Simulation summary

We ran r²SCAN on cubic TaMnCo2 [Fm-3m] and found that its modulus of rigidity (G) is 102 GPa and its tensile modulus is 263 GPa.

We ran r²SCAN+rVV10 on Na2Cd12Se2S13 [P1] and found that its modulus of rigidity (G) is 15 GPa and its tensile modulus is 42 GPa.